Task: estimate the MACE-MPA-0+D3(BJ) (machine-learned potential) result for Mg7SiN6 (space group Ibam) (-0.8% biaxial strain in the (001) plane).
Answer: energy relative to the unstrained cell 1.088 meV/atom and mean in-plane stress, positive in tension -1.973 GPa

Task: estimate the PET-MAD-S 1.6 (machine-learned potential) result for L12 Cu3Au (space group Pm-3m, No. 221) (+1.5% shear strain between [110] and [001]).
Answer: energy relative to the unstrained cell 0.578 meV/atom and shear stress 0.985 GPa

Task: estimate the PET-MAD-S 1.6 (machine-learned potential) result for alpha-Si3N4 (+0.5% biaxial strain in the (0001) plane).
Answer: energy relative to the unstrained cell 0.770 meV/atom and mean in-plane stress, positive in tension 2.351 GPa

Q: What does SevenNet-0 (machine-learned potential) give for NiPt3Si4 (space group Cmc21, No. 36) (-3% biaxial strain in the (001) plane, other dimensions held)?
A: The energy relative to the unstrained cell is 31.12 meV/atom and the mean in-plane stress, positive in tension is -12.31 GPa.

Q: What does rev-vdW-DF2 give for Si7C (space group P3m1) (+1.6% uniaxial strain along [11-20], other dimensions held) (remark: doubtful: it includes the strain energy of another functional's geometry)?
A: The energy relative to the unstrained cell is 2.713 meV/atom.

Task: estimate the LDA result for Sr2AlNbO6 (space group P4/mmm) (-0.8% biaxial strain in the (001) plane).
Answer: energy relative to the unstrained cell 2.108 meV/atom and mean in-plane stress, positive in tension -3.516 GPa

Q: What does non-SCC DFTB (tight binding) give for SiO2 (space group C2/c) (+1.6% uniaxial strain along [001], other dimensions held)?
A: The energy relative to the unstrained cell is 0.682 meV/atom and the uniaxial stress, positive in tension is 1.021 GPa.

Task: estimate the GFN1-xTB (tight binding) result for PbSi3C4 (space group P3m1, No. 156) (-0.75% uniaxial strain along [11-20]).
Answer: energy relative to the unstrained cell 0.657 meV/atom and uniaxial stress, positive in tension -2.249 GPa

Task: estimate the CHGNet 0.3.0 (machine-learned potential) result for Nb2MnO6 (space group P42/mnm, No. 136) (-0.8% uniaxial strain along [110]).
Answer: energy relative to the unstrained cell 0.499 meV/atom and uniaxial stress, positive in tension -1.724 GPa

Q: What does GFN1-xTB (tight binding) give for B2NP (space group R3m, No. 160) (+2% biaxial strain in the (0001) plane, other dimensions held)?
A: The energy relative to the unstrained cell is 10.82 meV/atom and the mean in-plane stress, positive in tension is 9.547 GPa.

Q: What does PET-OMAD-S+D3(BJ) (machine-learned potential) give for SnCdS2 (space group R3m, No. 160) (-1.5% uniaxial strain along [1-100])?
A: The energy relative to the unstrained cell is 0.597 meV/atom and the uniaxial stress, positive in tension is -0.463 GPa.

Task: estimate the rev-vdW-DF2 result for CdPSe3 (space group R-3, No. 148) (+2% biaxial strain in the (0001) plane, other dimensions held).
Answer: energy relative to the unstrained cell 6.152 meV/atom and mean in-plane stress, positive in tension 1.926 GPa

Task: estimate the PET-MAD-S 1.6 (machine-learned potential) result for Pb4Au (space group Ccce, No. 68) (+3% shear strain between [100] and [001]).
Answer: energy relative to the unstrained cell 1.251 meV/atom and shear stress 0.456 GPa

Task: estimate the MACE-MPA-0 (machine-learned potential) result for cubic WO3 (-1.2% uniaxial strain along [111]).
Answer: energy relative to the unstrained cell 1.101 meV/atom and uniaxial stress, positive in tension -2.006 GPa

Q: What does MACE-MPA-0 (machine-learned potential) give for GaN (+3% biaxial strain in the (0001) plane)?
A: The energy relative to the unstrained cell is 24.39 meV/atom and the mean in-plane stress, positive in tension is 10.49 GPa.

Q: What does SevenNet-0 (machine-learned potential) give for AlGaAu (space group F-43m, No. 216) (+1.5% biaxial strain in the (001) plane)?
A: The energy relative to the unstrained cell is 0.810 meV/atom and the mean in-plane stress, positive in tension is 0.509 GPa.

Task: estimate the LAK result for Sn2GeSi (space group P-4m2) (+0.5% uniaxial strain along [110]).
Answer: energy relative to the unstrained cell 0.170 meV/atom and uniaxial stress, positive in tension 0.372 GPa

Task: estimate the PBE result for rutile GeO2 (+4.5% shear strain between [100] and [001]).
Answer: energy relative to the unstrained cell 8.015 meV/atom and shear stress 5.827 GPa

Task: estimate the PET-OMAD-S+D3(BJ) (machine-learned potential) result for an ultrathin sheet of Sb2S3 (-1% biaxial strain in its plane).
Answer: energy relative to the unstrained cell 1.214 meV/atom and mean in-plane stress, positive in tension -0.792 N/m

Q: What does PBE give for TiGeO4 (space group P-421m) (-2.25% biaxial strain in the (001) plane, other dimensions held)?
A: The energy relative to the unstrained cell is 15.72 meV/atom and the mean in-plane stress, positive in tension is -11.05 GPa.

Task: estimate the MACE-MPA-0 (machine-learned potential) result for FeMnTe2 (space group P-3m1, No. 164) (+1% biaxial strain in the (0001) plane, other dimensions held).
Answer: energy relative to the unstrained cell 1.350 meV/atom and mean in-plane stress, positive in tension 1.044 GPa

Q: What does MACE-MPA-0 (machine-learned potential) give for Sn2Ag3Pd3 (space group Pmm2, No. 25) (+3% biaxial strain in the (001) plane, other dimensions held)?
A: The energy relative to the unstrained cell is 18.19 meV/atom and the mean in-plane stress, positive in tension is 4.986 GPa.

Q: What does PBE give for α-Li3N (-1% biaxial strain in the (0001) plane)?
A: The energy relative to the unstrained cell is 1.081 meV/atom and the mean in-plane stress, positive in tension is -1.607 GPa.

Task: estimate the r2SCAN result for YbNaS2 (space group R-3m, No. 166) (-1% uniaxial strain along [0001]) (remark: 4f levels left out).
Answer: energy relative to the unstrained cell 0.504 meV/atom and uniaxial stress, positive in tension -0.721 GPa